DFT results

In37Cd2Rh5 in P422, #89, wavelength: 633, thickness: 10 / r2SCAN, from the optical spectrum / conduction-electron plasma energy: 2.75 eV
PtMgGe in Pnma, #62 / r2SCAN, from the optical spectrum / conduction-electron plasma energy: 5.13 eV